Formula; Symmetry; System; Method; Remark; Result
SiO2(101) (α-cristobalite, 4.9 single silanols/nm²); -; "reaction O-AlBr2* + H → O-AlBr* + HBr (ligand's removal by a hydrogen atom; following O-H* + AlBr3 → O-AlBr2* + HBr; the grafted Al is bonded to one O and one OH of the surface), 1.63 nm² cell"; RPBE//r2SCAN+rVV10; not checked against measurements; "intrinsic activation energy (adsorbed state to transition state) 0.38 eV; barrier height measured from the separated reactants 0.47 eV; E_a,rev (from adsorbed products) 0.03 eV; overall kinetic barrier (largest E_later − E_earlier over all pairs of states, counting desorption) 0.47 eV"
aqueous oxidation of the Si-H bond of Si(OSiH3)2(SiH3)-H (a cluster model of silicon's native oxide) by peracetic acid; -; 3 further explicit waters, etchant at 1 mol/L, multistep oxidation; ωB97M-V/C-PCM//B3LYP-D4; this method missed its lab check; "Δ‡G at 25 °C (greatest increase from the reactants or any preceding local minimum) 114.3 kJ/mol; lg(k/s⁻¹) per bond from Eyring theory at 25 °C and c(etchant) = 1 mol/L -7.2"
F⁺ fragment ion production via e⁻ + TeF6 → TeF5 + F⁺ + 2e⁻ in the gas phase; -; -; PBE0-D3(BJ)//ωB97X-D3(BJ); not checked against measurements; thermodynamic energy threshold E_thr at 0 K 21.45 eV
unsupported 8-cation-layer ZrO2 (100) slab cleaved from the tetragonal P42/nmc phase; -; indexed on a 3.6 × 3.6 × 5.2 Å cell, with 1 × (3 O replaced by 2 N) on each face per 37 Å² cell; PBEsol on r2SCAN+rVV10 geometries; "not checked against measurements; it may have no barrier to the lower form; rough, as the bare film leaves this phase; only metastable"; reaction energy per 3 O replaced by 2 N in the bare film, consuming NH3 and releasing H2O (negative if favorable) 4.507 eV
low-density amorphous structure of InGaZnO4 at 5.53 grams per cubic centimetre; -; Zn atom (bonded to 4 O at 1.92 to 2.04 Å), defect-free, quenched sample 2; r2SCAN with semicore states; "such values missed their lab check; a learned potential made the glass"; QCC C_Q for Zn-67 17.6 MHz
Ag-for-Ni substitution at the Σ5 (310)[001] symmetric tilt grain boundary in NiAl of CsCl type; -; one solute atom per 0.78 nm²; DFT (r2SCAN); "not checked against measurements; the host has moments that may be an artifact"; "Rice-Wang ΔW_sep per solute, most favorable free-surface site on either side of the fracture (< 0 embrittling) -1.19 eV; ΔW_sep (solute at its lowest-energy fracture-surface site) -0.25 J m-2; FS segregation energy of the solute from a substitutional site in bulk NiAl, minimum-energy site on either fracture surface (negative = bound) -2.00 eV"
clean Cu(111) vs. SiOCH modelled as methylated a-SiO2 with 2.8 Si-CH3/nm² and 1.4 OH/nm²; -; initial uptake of triethylaluminium with no inhibitor, precursor at 10 Pa; transition-state theory on r2SCAN+rVV10 (no better than guessing on published processes); "this method missed its lab check on sticking probabilities; first steps on ideal surfaces, not a film's selectivity; one patch of a glass that a learned potential made; the slab may have a lower form; this approach missed its lab check on selectivity; uptake on Cu(111) may be too high"; "log10[uptake rate on Cu(111) / uptake rate on SiOCH] at 150 °C 0.0; log10[uptake rate on Cu(111) / uptake rate on SiOCH] at 250 °C -0.1; log10[uptake rate on Cu(111) / uptake rate on SiOCH] at 350 °C -0.3"
AsFBr2 → AsFBr + Br (gas phase); -; -; CCSD(T)//ωB97X-D3(BJ); not checked against measurements; 0 K bond dissociation energy 2.65 eV
cubic CaF2; Fm-3m; O at the F position (O_F), in its lowest form at each charge; DFT (r2SCAN); not checked against measurements; elastic dipole P at charge -1, Fermi level at the valence band maximum, with P_ij = P δ_ij (positive for expansion of the host) 3.1 eV
free-standing HfO2 slab (parent phase: polar orthorhombic Pca21, orientation: (101), cation layers: 8); -; polar axis c, with 3 H2O taken up on each face and 1 × (H⁺ taken off on the positive face and H⁺ added on the negative face) per 36 Å² cell; r2SCAN+rVV10; not checked against measurements; "average bond distance in metal layer 1 counting from the positively polarised surface 2.091 Å; average bond distance in metal layer 2 counting from the positively polarised surface 2.153 Å; average bond distance in metal layer 3 counting from the positively polarised surface 2.129 Å; average bond distance in metal layer 4 counting from the positively polarised surface 2.130 Å; average bond distance in metal layer 5 counting from the positively polarised surface 2.132 Å; average bond distance in metal layer 6 counting from the positively polarised surface 2.131 Å"
the gas-phase ion-pair formation e⁻ + AsOBr2 → AsBr2⁺ + O⁻ + e⁻; -; -; PBE0-D3(BJ)//ωB97X-D3(BJ); not checked against measurements; thermodynamic energy threshold E_thr at 0 K 10.34 eV
bare Mo(110); -; "MoO2Cl2 adsorbed on a full inhibitor layer of pivalic acid (bound by tBuCOOH → C5H9O* + O* + ½ H2; 2.6 per nm²), less one molecule per cell,, 1.54 nm² cell"; transition-state theory on optB88-vdW//r2SCAN+rVV10; "not checked against measurements; with estimated vibrations"; "E_a(molecular desorption, 400 °C) in the Arrhenius rate law 3.71 eV; log10 of the molecular desorption rate constant in s⁻¹ at 250 °C -17.6; log10 of the molecular desorption rate constant in s⁻¹ at 400 °C -9.6; log10 of the molecular desorption rate constant in s⁻¹ at 550 °C -4.6"